Zn2NiSc3N (#227) was studied in r2SCAN, where its net magnetization equals 0.00 Bohr magnetons per atom.

Within PBEsol, LaTi3VN5 (Pmmn) is found to have a bulk modulus K of 241 GPa.

WNa6SiS8 (100) (#82) was studied in r2SCAN, where its E_surf equals 0.29 J m⁻².

Within r2SCAN, Pt2Co (#12) is found to have a ΔEf of -0.09 eV atom⁻¹.

Na3SeF (#221) was studied in HSE06, where its theoretical direct band gap equals 3.38 eV, its theoretical band-gap energy (incl. SOC) equals 3.17 eV, its crystal density equals 3.05 g/cc and its signed distance to the hull of all other phases (positive above) equals 28 meV/atom.

Within r2SCAN, PdMg9Si10P20 (#82) is found to have a crystal density of 2.46 g/cc and an atomisation energy per atom of 3.82 eV atom⁻¹.

Within r2SCAN, Th3La5Ge6 (#1) is found to have a shear modulus G of 29 GPa and an E-modulus of 76 GPa.

Within r²SCAN+rVV10, Sn2(BF4)F3 (P213) is found to have a ΔEf of -2.71 eV atom⁻¹.